[r2SCAN+rVV10] Al2GeTe (I-42d), temperature: 300: highest principal lattice thermal conductivity (LTC) at 300 K from an r2SCAN phonon BTE calculation = 23.45 W/mK, isotopically pure average lattice thermal conductivity at 300 K (r2SCAN, BTE) = 24.03 W/mK, four-phonon contribution to the total scattering rate of heat-carrying phonons at 300 K (BTE, r2SCAN) = 9.4 %, Λ50 at 300 K (phonon BTE, r2SCAN) = 358.3 nm, κL along a at 300 K (BTE, r2SCAN) = 23.45 W/mK, κph(300 K) parallel to b from the Peierls–Boltzmann equation at the r²SCAN level = 23.45 W/mK
[r²SCAN] HfSn3O8 (Pmmm), temperature: 300: highest principal lattice thermal conductivity (LTC) at 300 K from an r2SCAN phonon BTE calculation = 44.30 W/mK, isotopically pure average lattice thermal conductivity at 300 K (r2SCAN, BTE) = 32.73 W/mK, four-phonon contribution to the total scattering rate of heat-carrying phonons at 300 K (BTE, r2SCAN) = 4.0 %, Λ50 at 300 K (phonon BTE, r2SCAN) = 65.3 nm, κL along a at 300 K (BTE, r2SCAN) = 24.80 W/mK, κph(300 K) parallel to b from the Peierls–Boltzmann equation at the r²SCAN level = 26.05 W/mK
[r2SCAN+rVV10] CdBe4Te5 (P-4m2), temperature: 300: highest principal lattice thermal conductivity (LTC) at 300 K from an r2SCAN phonon BTE calculation = 14.14 W/mK, isotopically pure average lattice thermal conductivity at 300 K (r2SCAN, BTE) = 12.20 W/mK, four-phonon contribution to the total scattering rate of heat-carrying phonons at 300 K (BTE, r2SCAN) = 10.1 %, Λ50 at 300 K (phonon BTE, r2SCAN) = 55.3 nm, κL along a at 300 K (BTE, r2SCAN) = 14.14 W/mK, κph(300 K) parallel to b from the Peierls–Boltzmann equation at the r²SCAN level = 14.14 W/mK
[r²SCAN] ordered CdSe0.5S0.5 (Pmc2_1): highest principal lattice thermal conductivity (LTC) at 300 K from an r2SCAN phonon BTE calculation = 7.99 W/mK, bulk-normalised phonon thermal conductivity κph/κph,bulk at grain size d = 50 nm and T = 300 K (r2SCAN) = 30 %
[r²SCAN] Be2B2O5 (Cmc2_1), temperature: 300: highest principal lattice thermal conductivity (LTC) at 300 K from an r2SCAN phonon BTE calculation = 87.87 W/mK, isotopically pure average lattice thermal conductivity at 300 K (r2SCAN, BTE) = 65.25 W/mK, four-phonon contribution to the total scattering rate of heat-carrying phonons at 300 K (BTE, r2SCAN) = 2.0 %, Λ50 at 300 K (phonon BTE, r2SCAN) = 133.2 nm, κL along a at 300 K (BTE, r2SCAN) = 44.22 W/mK, κph(300 K) parallel to b from the Peierls–Boltzmann equation at the r²SCAN level = 61.24 W/mK
[r2SCAN+rVV10] ordered Hg0.25Zn0.75Sb2 (P2_1), temperature: 300: highest principal lattice thermal conductivity (LTC) at 300 K from an r2SCAN phonon BTE calculation = 2.70 W/mK, isotopically pure average lattice thermal conductivity at 300 K (r2SCAN, BTE) = 2.54 W/mK, four-phonon contribution to the total scattering rate of heat-carrying phonons at 300 K (BTE, r2SCAN) = 13.2 %, Λ50 at 300 K (phonon BTE, r2SCAN) = 182.3 nm, κL along a at 300 K (BTE, r2SCAN) = 2.70 W/mK, κph(300 K) parallel to b from the Peierls–Boltzmann equation at the r²SCAN level = 2.68 W/mK
[r2SCAN+rVV10] tetragonal TlInTe2, temperature: 300: highest principal lattice thermal conductivity (LTC) at 300 K from an r2SCAN phonon BTE calculation = 1.00 W/mK, isotopically pure average lattice thermal conductivity at 300 K (r2SCAN, BTE) = 0.54 W/mK, four-phonon contribution to the total scattering rate of heat-carrying phonons at 300 K (BTE, r2SCAN) = 29.3 %, Λ50 at 300 K (phonon BTE, r2SCAN) = 3.9 nm, κL along a at 300 K (BTE, r2SCAN) = 0.31 W/mK, κph(300 K) parallel to b from the Peierls–Boltzmann equation at the r²SCAN level = 0.31 W/mK; vs observed: thermal conductivity 0.5 W/(m K) (TlSe type)
[r2SCAN+rVV10] CsAuSiTe3 (P213), temperature: 300: highest principal lattice thermal conductivity (LTC) at 300 K from an r2SCAN phonon BTE calculation = 0.21 W/mK, isotopically pure average lattice thermal conductivity at 300 K (r2SCAN, BTE) = 0.21 W/mK, four-phonon contribution to the total scattering rate of heat-carrying phonons at 300 K (BTE, r2SCAN) = 8.3 %, Λ50 at 300 K (phonon BTE, r2SCAN) = 20.0 nm, κL along a at 300 K (BTE, r2SCAN) = 0.21 W/mK, κph(300 K) parallel to b from the Peierls–Boltzmann equation at the r²SCAN level = 0.21 W/mK